Calculated properties

formula; space group; functional; net magnetization [μB/atom]
CsRhPuS3 (cesium rhodium plutonium sulfide); P21/m; r²SCAN+rVV10; 0.0
VNi15Ge4 (vanadium nickel germanide); P4/mmm; DFT-r2SCAN; 0.0